Formula, Space group, Case, Method, Remark, Result
amorphous In2O3, -, "O atom (bonded to 4 In at 2.15 to 2.39 Å), defect-free, quenched sample 4", DFT (r2SCAN), such values missed their lab check; a learned potential made the glass, C_Q(¹⁷O) 3.28 MHz; quadrupolar asymmetry parameter η_Q 0.40
InGaZnO4, P2/m, "Li on Zn's site next to interstitial H, Ga and Zn ordered in rows, charge +1, spin 1/2, about C1 symmetry, nucleus: Ga with 5 O at 1.85 to 2.10 Å, 1.98 Å from the atom with the most spin", hybrid DFT (HSE06), the isotropic part lacks core polarization, ⁶⁹Ga principal hyperfine coupling constant (smallest in magnitude) -59.4 MHz; intermediate-magnitude principal value of the ⁶⁹Ga hyperfine tensor -61.0 MHz; ⁶⁹Ga A-tensor eigenvalue of largest magnitude -63.2 MHz
non-crystalline SiO2 carrying 4.1 OH per nm² of surface, -, "C atom (in a molecule with no bond to the surface; bonded to 3 H and C; one of 3 alike) of intact adsorbed dicobalt hexacarbonyl tert-butylacetylene, coverage 0.69 per nm²", r2SCAN+rVV10, "one small patch, and a learned potential made the glass; the surface is metastable, as it has a lower form", "bond distance R(C–H) 1.09 Å; length of the C–C bond 1.54 Å; height along the surface normal, measured from the adsorbate-free slab's topmost heavy atom -1.1 Å"
wurtzite GaN with Sr on 12.5% of the cation sites and Hf on 12.5% of the cation sites, -, "stress-free, one quasi-random Ga36Sr6Hf6N48 cell, single domain", DFT (LDA), not checked against measurements, "piezoelectric tensor component e33 1.01 C m⁻²; piezoelectric tensor component e31 -0.47 C m⁻²; piezoelectric tensor component e15 -0.32 C m⁻²; effective piezoelectric stress coefficient e31,f of a clamped film -0.90 C m⁻²"